Computed values

Q: What does r2SCAN+rVV10 give for Cs$_{3}$BiSe$_{3}$ in P2$_{1}$3 (at T = 300 K)?
A: The third- to second-order force ratio F$_{3}$/F$_{2}$ in percent at classical thermal displacements is 28, the percentage contribution of four-phonon processes to the scattering of heat-carrying phonons is 14 and the 100 × κ$_{C}$/(κ$_{P}$ + κ$_{C}$) is 41.

Task: estimate the r²SCAN result for Zn$_{2}$PtO$_{4}$ in P4$_{3}$22 (at T = 600 K).
Answer: third- to second-order force ratio F$_{3}$/F$_{2}$ in percent at classical thermal displacements 21, percentage contribution of four-phonon processes to the scattering of heat-carrying phonons 10 and 100 × κ$_{C}$/(κ$_{P}$ + κ$_{C}$) 6

Task: estimate the r²SCAN result for Ac$_{3}$O$_{4}$I in P4/mmm (at T = 600 K).
Answer: third- to second-order force ratio F$_{3}$/F$_{2}$ in percent at classical thermal displacements 21, percentage contribution of four-phonon processes to the scattering of heat-carrying phonons 22 and 100 × κ$_{C}$/(κ$_{P}$ + κ$_{C}$) 10

Task: estimate the r²SCAN result for Ti$_{2}$Ni$_{2}$GaSb in I$\bar{4}$2d (at T = 300 K).
Answer: third- to second-order force ratio F$_{3}$/F$_{2}$ in percent at classical thermal displacements 14, percentage contribution of four-phonon processes to the scattering of heat-carrying phonons 2 and 100 × κ$_{C}$/(κ$_{P}$ + κ$_{C}$) 2